Simulation summary

Q: What does r2SCAN+rVV10 give for interstitial H in CaSc7In8Te16 (P-1)?
A: The interstitial hydrogen binding energy is -1.08 eV, the relaxation volume of one H interstitial is -10.7 Å³ and the ΔM_tot of the cell on adding one H atom is 0.00 μ_B.

Q: What does HSE06 give for orthorhombic InB3O5 (P2_12_12_1, #19)?
A: The calculated lowest direct bandgap is 1.32 eV, the calculated E_gap with SO coupling is 1.34 eV, the ρ is 3.18 g cm⁻³ and the formation energy with respect to competing phases is -9 meV per atom.

Task: estimate the r2SCAN+rVV10 result for Ca3CdS4 (Pm-3m).
Answer: magnetization M 0.0 μB/atom

Task: estimate the r2SCAN result for trigonal Y2In4O9 (P-3c1, #165).
Answer: calculated band-gap energy 2.9 eV